ordered Sc0.4In0.4Al0.2N (C2/m) ([010] axis strained uniaxially by +1.5%) was studied in r²SCAN, where its V/N equals 11 Å3/atom.

Within GGA-PBEsol, K3MoI6 (Fm-3m) (remark: doubtful) is found to have a conduction-band effective mass of 1.23 m₀.

forsterite (Mg2SiO4) (Pnma) was studied in SevenNet-l3i5 (machine-learned potential), where its heat of formation equals -2.8 eV/atom. In experiments on it, the formation enthalpy is -520.4 kcal/mol (forsterite, 298 K).

Within PET-MAD-S 1.6 (machine-learned potential), ordered Ga0.5In0.5As0.5Sb0.5 (P3m1) (remark: without LO-TO splitting) is found to have a highest optical phonon frequency at Γ of 238 cm-1.

Hf2GeTiO8 (P-42m) was studied in r²SCAN (remark: doubtful: it includes the strain energy of another functional's geometry), where its heat of formation equals -3.2 eV/atom.

Within revPBE, MnSi2 (Fm-3m) is found to have an electronic density of states near the Fermi level (within about 0.2 eV) of 0.661 states/eV per atom, a Fermi-surface average of v_F of 4.761 10⁵ m/s, a spin polarization near the Fermi level of -33.13 % and a maximum local spin moment of 1.608 μ_B.

Within SevenNet-l3i5 (machine-learned potential), CuBiH4 (Cmmm) (remark: doubtful: it relaxed to a cell whose proportions differ from the given one's by over 8%) is found to have a V/N of 11 Å3/atom.

Within MACE-MPA-0 (machine-learned potential), VMoN2 (P-6m2) ([11-20] axis strained uniaxially by +0.5%) is found to have a V/N of 9 Å3/atom.

In4O4SeS (P-6m2) was studied in SevenNet-0 (machine-learned potential), where its heat of formation equals -1.2 eV/atom.

Within GGA-PBEsol, chalcopyrite CuAlSe2 (I-42d) (+3% (001) biaxial strain, out-of-plane dimension fixed) is found to have an energy relative to the unstrained structure of 17.18 meV per atom and a direction-averaged in-plane stress σ_ip (positive for tension) of 4.098 GPa.

Within rSCAN, CaBe2N2 (P-3m1) is found to have a conduction-band effective mass of 0.62 m₀.

Within GGA-PBE, ordered In0.5Ga0.5Te (I222) (-4.5% (001) biaxial strain, out-of-plane dimension fixed) is found to have a lowest ω_opt(Γ) (< 0 if imaginary) of -42.61 cm-1.